First-principles data

formula & symmetry & system & theory & remark & surface formation energy [J/m2] \\
\hline
(11-20)-oriented hexagonal TaNb$_3$C$_2$N$_2$ surface & P-6m2, No. 187 & 7.5 Å thick film & mBEEF & doubtful: it includes the strain energy of another functional's geometry & 2.86 \\
(11-20)-oriented rhombohedral V$_2$Ru$_3$Ge$_2$ surface & R3m, No. 160 & 8.3 Å thick film & PET-OMAD-S (machine-learned potential) & - & 2.15 \\